DFT results

formula  symmetry  case  theory  result
rhombohedral Mg4SSe3(11-20) surface  R3m  8.2 Å film  hybrid DFT (HSE06)  calculated minimum direct band gap 3.978 eV
D022-TiGa3(100) surface  -  7.6 Å film  DFT (PBEsol)  work function Φ 4.46 eV